Calculated properties

| crystal | space group | theory | result |
|---|---|---|---|
| rhombohedral Au2GaAl | R3m | r2SCAN | Drude plasma frequency 7.74 eV; rms electron group velocity at EF 11.4 ×10⁵ m/s; product of resistivity and mean free path 9.79 ×10⁻¹⁶ Ω m²; smallest principal plasma frequency 7.64 eV; highest plasma frequency ωp in any direction 7.94 eV; product of resistivity and electron mean free path along the most favourable axis 9.47 ×10⁻¹⁶ Ω m² |
| Pd3AgSb | P21/m | r2SCAN | formation energy per atom -0.3 eV atom⁻¹ |
| cubic Rb2AgCuF6 | Fm-3m | r2SCAN shifted to the HSE06 gap | zero-frequency electronic refractive index 2.50; ε∞ 6.24; refractive index n (λ = 589 nm) 2.45; direct-transition absorption onset at α = 1 × 10⁴ cm⁻¹ 1.73 eV; calculated optical absorption onset relative to Eg 0.36 eV; direct-transition absorption onset at α = 10 × 10⁴ cm⁻¹ 1.81 eV |
| orthorhombic LuBiRu2O7 | Imma | r2SCAN | V/N 12 Å3/atom |
| Tl3Bi2ScS6 | C2/m | r2SCAN+rVV10 shifted to the HSE06 gap | zero-frequency electronic refractive index 3.24; ε∞ 10.5; refractive index n (λ = 589 nm) 3.90; optical anisotropy Δn in the long-wavelength limit 0.024; birefringence at a wavelength of 589 nm 0.041; direct-transition absorption onset at α = 1 × 10⁴ cm⁻¹ 2.15 eV |
| Cu4CdZnSn2S8 | P-42m | r2SCAN shifted to the HSE06 gap | ordinary-ray index of refraction at a wavelength of 589 nm 2.98; nc(589 nm) 3.15 |
| TaNbGa2 | Pmc21 | r2SCAN | small-sphere absorption in water over the 400–700 nm range 13 μm²/μm³; small-sphere absorption in water over the 700–1350 nm range 4.9 μm²/μm³ |
| monoclinic PuOF2 | C2/c | r2SCAN | m* of holes at 3° from the normal to (001) 1.4 m_e; hole effective mass along b 7.0 m_e; m* of holes at 3° from the a-axis 7.8 m_e |